Calculated properties

Within r²SCAN, YbCoH4 (space group Cmcm) is found to have a density of states at the Fermi level with spin-orbit coupling of 0.95 per eV per atom.

Within r²SCAN, palladium silicide (Pd₂Si) (space group R-3m) is found to have an interband contribution to ε_2 at 0.5 eV of 21, an interband contribution to ε_2 at 0.75 eV of 24, an interband contribution to ε_2 at 1 eV of 29, an interband contribution to ε_2 at 1.25 eV of 20, an interband contribution to ε_2 at 1.5 eV of 14 and an interband contribution to ε_2 at 2 eV of 14.

Ru₂TaSc (space group Pmma) was studied in r²SCAN, where its intraband plasma frequency equals 3.92 eV, its Fermi-surface rms average of v_F equals 6.51 ×10⁵ m/s, its ρ_0 × λ equals 21.6 ×10⁻¹⁶ Ω m², its minimum plasma energy ħω_p equals 3.38 eV, its maximum plasma energy ħω_p equals 4.31 eV and its resistivity scaling figure of merit ρλ for the best axis equals 18.2 ×10⁻¹⁶ Ω m².

Within r²SCAN, NbTi (space group Pmma) is found to have a DOS at E_F of 1.42 per eV per atom.

Nd2HgO4 (space group C2/m) was studied in r²SCAN, where its bulk elastic modulus equals 109 GPa.

CsCaBiO3 (space group P21/m) was studied in r2SCAN+rVV10, where its splitting of the top two valence bands equals 0.00 eV.

Ac₆TeO₁₂ (space group R-3) was studied in r2SCAN shifted to the HSE06 gap, where its n_o(589 nm) equals 1.96 and its real part of the refractive index for E ∥ c at 589 nm equals 1.97.

Within r2SCAN+rVV10, SnCa₂BaBr₈ (space group P2/m) is found to have an atomic volume of 35 Å^3/atom.

Within r²SCAN, Cu₃RhMg₂ (space group R-3m) is found to have a CIE L* of 86, a CIELAB a* of -2, a b* coordinate in CIELAB colour space of 2 and a chroma in the CIE L*a*b* colour space of 2.

Within r²SCAN, TiV2Au (space group P42/mmc) is found to have a CIE L* of 82, a CIELAB a* of -1, a b* coordinate in CIELAB colour space of 4 and a chroma in the CIE L*a*b* colour space of 4.

In the lab, PtF3 (R-3) shows a saturation moment per atom of 0.2 μB (LiSbF6 type, 4.2 K, magnetization vs 1/H). Within r²SCAN, platinum trifluoride (PtF₃) (space group R-3) is found to have a J_s of 0.22 T.

Fe₃NbB₂ (space group Cmmm) was studied in r²SCAN, where its atomic volume equals 10 Å^3/atom.

Within r²SCAN, YScAs2 (space group P4/mmm) is found to have a spectral reflectance R(λ) at 450 nm of 39 %, a spectral reflectance R(λ) at 550 nm of 40 %, a spectral reflectance R(λ) at 633 nm of 41 % and a spectral reflectance R(λ) at 650 nm of 41 %.

PaLiRb₂Te₄ (space group P2/m) was studied in r2SCAN+rVV10, where its barycentre of the filled part of the Te 5s band referenced to the valence band edge E_v equals -9.84 eV, its Te 5p orbital occupancy per atom equals 4.6 and its barycentre of the filled part of the Te 5p band referenced to the valence band edge E_v equals -1.45 eV.

RuSc₂P (space group Amm2) was studied in r²SCAN (remark: metallic, and in good metals electrons carry most of the heat), where its B/G equals 2.60, its longitudinal sound velocity v_L equals 5.88 km/s, its shear wave velocity equals 2.97 km/s, its average elastic wave velocity v_m equals 3.32 km/s, its Debye temperature equals 381 K and its minimum lattice thermal conductivity κ_min equals 0.97 W/(m·K).

Au₅RuLa₆ (space group Immm) was studied in r²SCAN, where its density of states at the Fermi level with spin-orbit coupling equals 0.80 per eV per atom.

Ag4ZnCl6 (space group Cc) was studied in r2SCAN+rVV10, where its average Bader volume per Ag atom equals 21.4 Å³, its average Bader volume per Zn atom equals 11.6 Å³ and its average Bader volume per Cl atom equals 26.7 Å³.

Al₄PdIrCa₂ (space group Amm2) was studied in r²SCAN, where its atomic volume equals 20 Å^3/atom.

PdFe₂Hf₃ (space group P4/mmm) was studied in r²SCAN, where its real part of the dielectric constant at a wavelength of 633 nm equals 3.6 and its absorptive part ε_2 of the complex permittivity for 633 nm light equals 16.

Ba2RhZnN (space group P21/m) was studied in r2SCAN+rVV10, where its intraband plasma frequency equals 0.92 eV, its Fermi-surface rms average of v_F equals 2.15 ×10⁵ m/s, its ρ_0 × λ equals 135 ×10⁻¹⁶ Ω m², its minimum plasma energy ħω_p equals 0.54 eV, its maximum plasma energy ħω_p equals 1.35 eV and its resistivity scaling figure of merit ρλ for the best axis equals 67.9 ×10⁻¹⁶ Ω m².

Within r²SCAN, AuPd₇La₄ (space group P-1) is found to have a La 5d orbital occupancy per atom of 2.0, a lanthanum 5d band centre (filled states only, Fermi level at zero) of -2.63 eV, a La 4f orbital occupancy per atom of 0.2, a lanthanum 4f band centre (filled states only, Fermi level at zero) of -2.53 eV, a Pd 4d orbital occupancy per atom of 9.3 and a palladium 4d band centre (filled states only, Fermi level at zero) of -3.08 eV.

Cm₂TeS₂ (space group P-3m1) was studied in r2SCAN+rVV10, where its enthalpy of formation equals -2.1 eV/atom.

LuFe6Ga6 (space group Immm) was studied in r²SCAN, where its average Bader volume per Lu atom equals 14.0 Å³, its average Bader volume per Fe atom equals 12.6 Å³ and its average Bader volume per Ga atom equals 15.4 Å³.

BaLiCsP₂O₇ (space group P2₁/c) was studied in r²SCAN, where its electron effective mass along b equals 0.49 mₑ, its conduction-band effective mass at 6° from [10−1] equals 0.52 mₑ and its electron effective mass at 22° from the normal to the bc plane equals 0.55 mₑ.